Computed values

[r2SCAN+U] Ge2W9O27 in Cm: calculated electronic band gap = 0.00 eV
[DFT (r2SCAN)] Sr2Pd12Sb7 in P-3: ωp = 3.17 eV, Fermi velocity vF (rms) = 3.98 ×10⁵ m/s, product of electrical resistivity ρ and carrier mean free path λ = 20.6 ×10⁻¹⁶ Ω m², minimum plasma frequency = 2.65 eV, Drude plasma energy (maximum over directions) = 4.03 eV, resistivity–mean free path product along the best axis = 13.5 ×10⁻¹⁶ Ω m²
[r2SCAN+U] Li2Ni3SbO8 in R-3: magnitude of the Ni spin magnetic moment with spin-orbit coupling = 0.98 Bohr magnetons, total spin mag. moment incl. SO coupling = 3.00 μB per formula unit
[DFT (r2SCAN)] Ba2SiN2 in Cmce: ωp = 0.80 eV, Fermi velocity vF (rms) = 2.85 ×10⁵ m/s, product of electrical resistivity ρ and carrier mean free path λ = 244 ×10⁻¹⁶ Ω m², minimum plasma frequency = 0.30 eV, Drude plasma energy (maximum over directions) = 1.21 eV, resistivity–mean free path product along the best axis = 116 ×10⁻¹⁶ Ω m²
[r2SCAN+U] Mn6(P3O10)(P2O7)2 in P2_1/m: volume per atom = 12.0 A^3/atom
[DFT (r2SCAN)] Li2Tl in Cmcm: electric field gradient (EFG) Vzz at thallium nuclei = -2.26 ×10²¹ V/m², electric field gradient asymmetry η at the thallium nucleus = 0.73
[DFT (r2SCAN)] Zn2MoO4(SeO3) in P2_1: electron occupation of the 2p subshell per oxygen atom = 4.9, occupied O 2p band centre relative to the VBM = -2.35 eV
[DFT (r2SCAN)] La3Ir2Ge7 in Cmmm: volume per atom = 21.2 A^3/atom